Computed values

| Compound | Method | Remark | Result |
|---|---|---|---|
| crystalline HfNb in contact with amorphous HfO2, with 4.5 interfacial O atoms per nm² | r2SCAN with HSE06 band edges | a learned potential made the glass; doubtful | hole injection barrier 4.388 eV |
| amorphous P2Si2O9 on Ge7Sn | dielectric-dependent PBE0 | a learned potential made the glass; this method failed its lab check | calculated dielectric film band gap (Eg) 9.204 eV |
| P63/mmc Zr2InN(0001) on Im-3m Nb(110) | r2SCAN+rVV10 | - | work of separation per unit area 4.25 J/m²; shortest nearest-neighbor distance across the interface 2.79 Å; contact potential difference Φ(Zr2InN) − Φ(Nb) -0.15 eV |
| quartz-type GeO2(0001)/Ru(0001) interface | r2SCAN+rVV10 | - | interfacial distance 1.84 Å |